Compound & Symmetry & Case & Method & Remark & Result \\
\hline
L12 Al$_3$Sc Σ5 (310)[001] STGB containing Ru substituted for Sc & - & 0.95 solute atoms/nm² & r2SCAN + Landauer transport & this method missed its lab check on pure metals' clean boundaries; may not be converged & RA_doped − RA_clean 0.3 fΩ m²; specific resistance 2.09 fΩ m²; R̄ 54.8 %; area-normalised Landauer conductance, G/A 0.2620 ×10¹⁵ S/m² \\
adjacent top–bottom S vacancy pair in free-standing monolayer 1T-PtS$_2$ & - & - & r2SCAN+rVV10 & such values missed their lab check & (+/0) donor level above the valence band 0.30 eV; (+/0) donor level below the conduction band 1.76 eV; position of the +1/0 defect transition level relative to E$_{vac}$ -6.38 eV; (0/-) acceptor level above the valence band 1.65 eV; (0/-) acceptor level below the conduction band 0.41 eV; position of the 0/-1 defect transition level relative to E$_{vac}$ -5.03 eV \\
amorphous-phase In$_2$O$_3$ & - & O atom (bonded to 4 In at 2.09 to 2.33 Å), melt-quench model no. 1, without defects & r2SCAN with semicore states & such values missed their lab check; a learned potential made the glass & ¹⁷O C_Q 1.21 MHz \\
InGaZnO$_4$ (amorphous, quench rate = 3 K/ps) & - & Ga atom (bonded to 4 O; 3.47 Å from the defect) at interstitial H (charge +1; as a hydroxyl; nearest metals Zn at 2.5 Å, Zn at 2.6 Å, In at 2.7 Å, Zn at 2.9 Å and Zn at 3.0 Å) & DFT (r2SCAN) & not checked against measurements; a learned potential made the glass; without the cell's charged background, about 0.2 eV higher per unit of positive charge; with the core hole its sign may differ & initial-state contribution to the Ga 1s binding energy shift from the average over Ga atoms in the defect-free film 0.16 eV; defect-induced initial-state shift in the Ga 1s binding energy of the same atom 0.07 eV \\
substitutional In atom in the top layer of Cu(110) & - & - & r2SCAN+rVV10 on rescaled rev-vdW-DF2 geometries & the same calculation in rev-vdW-DF2 missed its lab check on pure metals & ΔE$_{sub}$ (In from InH$_3$(g) − 3/2 H$_2$(g), Cu to Cu(s)) -2.99 eV; E$_{seg}$ (vs. equivalent site 3.7 Å deep, negative when this site is preferred) -1.31 eV \\
lutetium monosilicide & Cmcm & off-stoichiometric, +0.2 at.% Si & PBEsol + dilute-defect thermodynamics & the same calculation in r2SCAN missed its lab check on diffusion in compounds; a lower path may exist & apparent activation energy for a-axis diffusion by the Si vacancy mechanism at 300 °C, vacancy formation plus migration 7.74 eV; total effective activation energy Q$_a$ for diffusion parallel to the a axis by the Si antisite/vacancy defect pair at 300 °C, sum of formation and migration terms 2.46 eV; effective activation energy for divacancy-mediated diffusion along the a axis at 300 °C (formation + migration) 5.50 eV \\
Ta solute at the coincidence interface between Ru(0001) and Ti(0001) & - & solute coverage 1 atom per 1.01 nm², 16:13 coincidence cell, 13.9° rotation, Ti strained 2.2% and 2.2% & RPBE & the same calculation in r2SCAN missed its lab check; an idealized interface, with no sites tried inside the Ti; the conductor would break within itself first & change in ideal work of separation per segregant atom, Rice-Wang thermodynamic model, segregant on the Ru fracture surface (negative if embrittling) -0.28 eV \\
otherwise uncovered (10$\bar{1}$0) surface of GaN & - & reaction N2H4(g) + H* → N2H3* + H2(g) (exchange with a surface group; the molecule's H atom bonds to the surface group's H atom, and the rest of the molecule stays on the surface) at a surface Ga atom, A = 1.32 nm² per surface cell & transition-state theory on r2SCAN+rVV10 & not checked against measurements; the barrier may be largely the molecule's release from another site & log10 of the rate in s⁻¹ per unoccupied site for gas-phase reactant at 1 Torr crossing the barrier at 700 °C 1.8; log10 of the rate in s⁻¹ per unoccupied site for gas-phase reactant at 1 Torr crossing the barrier at 900 °C 1.7; log10 of the rate in s⁻¹ per unoccupied site for gas-phase reactant at 1 Torr crossing the barrier at 1100 °C 1.8; lg(k/s⁻¹), adsorbed state → TS, at 700 °C 3.0; lg(k/s⁻¹), adsorbed state → TS, at 900 °C 4.8; lg(k/s⁻¹), adsorbed state → TS, at 1100 °C 6.1 \\
gas-phase dissociative electron attachment e⁻ + GaMe2(SiMe3) → GaMe(SiMe3)⁻ + CH3 & - & - & r2SCAN-D4//ωB97X-D3(BJ) & not checked against measurements & reaction threshold energy from thermochemistry at 0 K 1.88 eV \\
clean Cu(111) vs. amorphous Al$_2$O$_3$ with 7.2 OH/nm² & - & initial uptake of (cyclopentadienyl)trimethoxohafnium with no inhibitor, at 10 Pa precursor & transition-state theory on rev-vdW-DF2//r2SCAN+rVV10 (no better than guessing on published processes) & this method missed its lab check on sticking probabilities; first steps on ideal surfaces, not a film's selectivity; one patch of a glass that a learned potential made; the limits are for a further step that takes 1 s or no time; the slab has a lower form; this approach missed its lab check on selectivity & lower limit of the common logarithm of the Cu(111)-to-Al$_2$O$_3$ uptake-rate ratio at 150 °C -7.9; lower limit of the common logarithm of the Cu(111)-to-Al$_2$O$_3$ uptake-rate ratio at 250 °C -10.0; lower limit of the common logarithm of the Cu(111)-to-Al$_2$O$_3$ uptake-rate ratio at 350 °C -11.2; upper bound for the uptake rate on Cu(111) relative to that on Al$_2$O$_3$, as log10, at 150 °C -6.7; upper bound for the uptake rate on Cu(111) relative to that on Al$_2$O$_3$, as log10, at 250 °C -7.0; upper bound for the uptake rate on Cu(111) relative to that on Al$_2$O$_3$, as log10, at 350 °C -7.0 \\
the aqueous cleavage of the Si-N bond of Si(NH2)2F-N(SiH3)2 (a cluster model of silicon nitride) by acid hydrolysis with H3O⁺ & - & 3 further explicit waters, etchant at 1 mol/L, associative path & r2SCAN-D4/SMD//B3LYP-D4 & this method missed its lab check; the change with temperature is unreliable; probably overstates the barrier, as another protonated group would leave first; ωB97M-V's Si-N barriers are far below those from measured etch rates & base-10 logarithm of the per-bond Eyring rate in s⁻¹ at 80 °C and an etchant concentration of 1 mol L⁻¹ 7.0; base-10 logarithm of the per-bond Eyring rate in s⁻¹ at 160 °C and an etchant concentration of 1 mol L⁻¹ 7.0 \\
monoclinic ZrO$_2$($\bar{1}$11), hydroxylated (4.5 bridging OH per nm²) & - & reaction [C4H9S]* + Ru(tmm)(CO)3 → [C4H9S]Ru(tmm)(CO)2* + CO (Ru(tmm)(CO)3 = tricarbonyl(trimethylenemethane)ruthenium) at a full inhibitor layer of butanethiol (bound by BuSH + OH* → C4H9S* + H2O; 3.0 per nm²), less one molecule per cell,, A = 1.33 nm² per cell & r2SCAN+rVV10 & an unconfirmed saddle & Bader charge of the reacting S atom at the transition state -0.52 e; Bader charge of the reacting Ru atom at the transition state 0.89 e; Bader charge of the reacting C atom at the transition state 1.06 e \\
rutile-phase TiO$_2$ containing 1 Sr in place of Ti and 1 vacant O site per 8 formula units & - & lowest in energy of the arrangements tried, relaxed to σ$_{ij}$ = 0, Cm space group, indexed on the ideal rutile cell with a ≤ b & DFT-LDA & the same calculation in r2SCAN+rVV10 missed its lab check; the cell is polar, so this may be a frozen ferroelectric's response; its symmetry isn't settled; undoped rutile TiO2 comes out much too soft & frequency of the soft mode polarized along a -13 cm⁻¹; b-axis soft-mode frequency -13 cm⁻¹; c-axis soft-mode frequency 285 cm⁻¹; Δε$_{soft}$/ε$_{ion}$ along a 0.39; soft-mode fraction of the ionic dielectric constant along b 0.39; Δε$_{soft}$/ε$_{ion}$ along c 0.14 \\
bare α-Al2O3(0001) & - & reaction SiMe2(NMe2)2 → SiMe2(NMe2)* + NMe2* (dissociative adsorption), 1.37 nm² cell & r2SCAN+rVV10 & - & change in activation energy on including ZPE, with the adsorbed state as the initial state -0.03 eV; zero-point vibrational energy (ZPVE) correction to the TS energy, relative to the separated reactants -0.04 eV; change in zero-point energy on adsorption, before reaction -0.01 eV; ΔZPE of reaction (separated reactants → product) -0.02 eV \\
amorphous HfO2 with 6.7 OH per nm² & - & HfI4 adsorbed on a full inhibitor layer of acetic acid (bound by AcOH + OH* → C2H3O2* + H2O; 6.7 per nm²), 1.19 nm² cell, gas at 10 Pa & transition-state theory on rev-vdW-DF2//r2SCAN+rVV10 & not checked against measurements; one patch of a glass that a learned potential made; with estimated vibrations & base-10 logarithm of the equilibrium fractional coverage of the intact adsorbate at 250 °C, without reactions -2.0 \\
face-centered cubic iridium & - & S$_\text{Ir}$ & DFT (PBEsol) & this method missed its lab check & hydrostatic strain-induced shift in formation energy at ΔV/V = -1.5% 55 meV; hydrostatic strain-induced shift in formation energy at ΔV/V = +1.5% -69 meV; formation energy shift under -2% in-plane biaxial strain on (111), energetically preferred orientation 41 meV; formation energy shift under +2% in-plane biaxial strain on (111), energetically preferred orientation -205 meV; ΔE$_{form}$ (-1% strain, uniaxial stress ∥ [100], most stable orientation) 2 meV; ΔE$_{form}$ (+1% strain, uniaxial stress ∥ [100], most stable orientation) -42 meV \\
aqueous [IrCl6]²⁻ & - & octahedral, doublet & B3LYP-D4/C-PCM with no outer waters & - & harmonic wavenumber of the highest-frequency mode 323 cm⁻¹ \\
bulk Mo & Im-3m & etch reaction Mo(s) + CO(g) → Mo(CO)(g) & r2SCAN+rVV10 & - & net reaction energy per atom removed 5.28 eV \\
La$_2$O$_3$(0001) (hexagonal, hydroxylated, 10.0 OH/nm²) & - & Hf atom (in Cl3Hf; bonded to 3 Cl, and to 3 O of the surface) of the adsorbed product of the step O-H* + HfCl4 → O-HfCl3* + HCl, surface concentration Γ = 0.83 nm⁻² & r2SCAN ΔSCF on r2SCAN+rVV10 geometries & not checked against measurements; one of several forms of this termination; the surface is metastable, as it has a lower form; the product may have lower forms; a little less sure, as it converged slowly; less sure for a transition metal in a compound & Hf 4f7/2 core-level shift with respect to Hf bound to 4 Cl atoms in gaseous HfCl$_4$ -4.03 eV; final-state effect on the Hf 4f7/2 core-electron binding energy shift from Hf bonded to 4 Cl in gaseous HfCl$_4$ -1.12 eV \\
Ru & P63/mmc & interstitial F & PBEsol + defect scattering theory & - & isotropic average of the dilute-limit defect resistivity per at.% 8.12 μΩ cm per at.% \\
reaction Al(Me-amd)* → Al* + Me-amd* on Al/Ni-terminated NiAl(110) & - & Me-amd: N,N'-dimethylacetamidinate & harmonic transition-state theory on r2SCAN+rVV10//rev-vdW-DF2 & the same calculation in rev-vdW-DF2 missed its lab check on barriers; the saddle has no imaginary mode on a rigid slab; DFT didn't follow the whole path & lg(k$_{fwd}$/s⁻¹) at 200 °C -4.6; lg(k$_{fwd}$/s⁻¹) at 300 °C -2.0; lg(k$_{fwd}$/s⁻¹) at 400 °C -0.2; log₁₀(k_−1/s⁻¹), reverse step, per site with θ = 1 for each reacting adsorbate, T = 300 °C 10.7 \\
clean (001) face of TiSi$_2$ in the C54 structure & - & O atom (in ClMoO2; bonded to Mo, and to Ti of the surface) of reacted MoO2Cl2 (split into ClMoO2 (on Si and Ti) and Cl (on Ti)), surface concentration Γ = 0.64 nm⁻² & r2SCAN on r2SCAN+rVV10 geometries & the thin slab distorts; the surface is metastable, as it has a lower form; other products may be lower & ground-state QTAIM charge of O -1.04 e; Bader charge of O with the core hole (hole charge included) -0.71 e; Bader electron gain ΔN of the adsorbate in response to core ionization (overestimates the transferred charge) 0.83 \\
wurtzite AlN & P63mc & O on N's site next to interstitial H, charge +1, spin 1/2, about Cs symmetry, nucleus: Al with 4 N at 1.88 to 1.90 Å, 3.96 Å from the atom with the most spin, mean of 2 alike & PBEsol on HSE06 geometries & this charge is never the stable one & Voronoi atomic spin population ρ 0.015 electrons \\
gas-phase reaction MoOCl4 + cyclo[OSiH2OSiH2OSiH2] → MoO(OSiH2OSiH2OSiH2Cl)Cl3 & - & second reactant: a molecular model of a siloxane ring of three Si; surface modeled: silica & transition-state theory with Eckart tunneling on PW6B95-D3(BJ)//ωB97X-D3(BJ) & not checked against measurements & common logarithm of the high-pressure limiting rate coefficient in cm³ molecule⁻¹ s⁻¹ at 100 °C -24.0; common logarithm of the high-pressure limiting rate coefficient in cm³ molecule⁻¹ s⁻¹ at 200 °C -22.1; common logarithm of the high-pressure limiting rate coefficient in cm³ molecule⁻¹ s⁻¹ at 300 °C -20.8; common logarithm of the high-pressure limiting rate coefficient in cm³ molecule⁻¹ s⁻¹ at 400 °C -19.9 \\
interstitial H near the interface of SiO$_2$ with the polar 4H-SiC faces, (0001) and (000-1) & - & 2.4 Å into the 4H-SiC from interface 2, the C face, (000-1), of 4H-SiC against SiO2, bonded to 1 C + 1 Si at charge +1, bonded to 1 C at charge -1 & HISS & one site in one model; the same calculation in HSE06 missed its lab check & +1/0 CTL referenced to the 4H-SiC VBM 0.53 eV; 0/-1 CTL referenced to the 4H-SiC VBM 2.50 eV \\
aqueous [Mo(NO$_3$)(H$_2$O)$_5$]²⁺ ion & - & octahedral, quartet, ligand bound by 1 O; ligand, in any protonation state: nitrate & ωB97M-V/SMD//B3LYP-D4 with 12 explicit outer waters & - & total charge on the outer waters from IAO population analysis 0.78 e \\
gas-phase reaction GaBr3(thf) → GaBr3 + THF & - & thf: tetrahydrofuran & a collision-limit estimate on PBE0-D3(BJ) & not checked against measurements & log10(k∞,max/s⁻¹) at 200 °C 7.2; log10(k∞,max/s⁻¹) at 300 °C 9.1; log10(k∞,max/s⁻¹) at 400 °C 10.5 \\
RhGa$_3$ intermetallic & P4$_2$/mnm & geometry optimized at the r²SCAN level & PBEsol + Boltzmann transport with a constant relaxation time & the same calculation in r2SCAN missed its lab check on Hall coefficients for a constant mean free path; a component's sign depends on the scattering that is assumed & ordinary R$_H$ at 295 K (H ∥ a, low-field limit, negative if electron-like) -3.02 ×10⁻¹⁰ m³/C; ordinary Hall resistivity per unit field ρ$_H$/B at 295 K for weak B along c (negative for electron-like conduction) -34.4 ×10⁻¹⁰ m³/C; direction-averaged ordinary low-field Hall coefficient R$_H$ at 295 K (negative for electrons) -13.5 ×10⁻¹⁰ m³/C \\
Si0.5Ge0.5(100)-(2×1), with one H on each dimer atom versus amorphous SiO2 with 4.1 OH per nm² & - & initial uptake of AsH3 with no inhibitor, precursor at 10 Pa & transition-state theory on r2SCAN+rVV10 (no better than guessing on published processes) & this method missed its lab check on sticking probabilities; first steps on ideal surfaces, not a film's selectivity; one patch of a glass that a learned potential made; the limits are for a further step that takes 1 s or no time; the slab has a lower form; this approach missed its lab check on selectivity & low end of the range for log10 of the rate of uptake on H-capped SiGe normalised to that on SiO$_2$ at 400 °C 1.6; low end of the range for log10 of the rate of uptake on H-capped SiGe normalised to that on SiO$_2$ at 500 °C 1.4; low end of the range for log10 of the rate of uptake on H-capped SiGe normalised to that on SiO$_2$ at 600 °C 1.3; upper limit at 400 °C of the common logarithm of the rate of uptake on SiGe with H termination normalised to that on SiO$_2$ 5.5; upper limit at 500 °C of the common logarithm of the rate of uptake on SiGe with H termination normalised to that on SiO$_2$ 4.9; upper limit at 600 °C of the common logarithm of the rate of uptake on SiGe with H termination normalised to that on SiO$_2$ 4.3 \\
gas-phase dissociation Si(tBu)Cl3⁻ → SiCl3 + tBu⁻ & - & - & ωB97M-V//ωB97X-D3(BJ) & not checked against measurements & ΔE of dissociation at 0 K 4.05 eV \\
La-doped HfO2/SiO2 on Si(001) & - & model's 2 Si atoms bonded to three Si and one O in the Si in a stack & PBEsol on HSE06 geometries & atoms' shifts narrowly missed their lab check; one small model of the interface; the frozen core made Si's shifts 12% too large in test molecules & mean initial-state Si 2p core-level shift (CLS), referenced to the average BE inside the Si 0.76 eV; lowest initial-state Si 2p BE shift with respect to the average line position in the Si interior 0.57 eV; initial-state Si 2p binding energy shift (maximum value, zero at the mean line inside the Si) 0.94 eV \\
Mn_4 cluster on the clean Ti-terminated TiN(111) surface & - & no chemical reaction with the support & DFT (PBEsol) & the same calculation in r2SCAN+rVV10 missed its lab check; the slab's magnetism may be an artefact & energy of the heaped or upright form less the flat-lying form 1.33 eV \\